With r2SCAN+rVV10, we obtain for monoclinic cesium cadmium iodide (CsCdI₃) (C2/m) a formation energy per atom of -1.1 eV per atom.